β-Si3N4(0001) with 6.0 F and 6.0 NH per nm² and adsorbed CH4 (adsorbed without dissociation, 0.67/nm²) was studied in r2SCAN+rVV10, where its minimum nonbonded H(ads)···H(surf) distance equals 2.19 angstrom and its largest C-H bond length change upon adsorption equals 0.002 angstrom.
Within r2SCAN+rVV10, Ti(NMe2)4 adsorbed on Si(111), with one H on each top Si atom (adsorbed without dissociation, 0.87/nm²) is found to have a minimum nonbonded H(ads)···H(surf) distance of 2.26 angstrom and a largest Ti-N bond length change upon adsorption of 0.016 angstrom.